First-principles data

reaction Ru(cymene)(chd)* → Ru(cyclo[C(C(CH3)2)CHCHC(CH3)CHCH])(chd)* + H* on Ru(0001) precovered with 5.0 O per nm², 1.59 nm² cell, chd: 1,3-cyclohexadiene, cymene: p-cymene by RPBE//rev-vdW-DF2 -> difference in gas-referenced transition-state energy between the covered and clean surfaces (covered − clean) 0.75 eV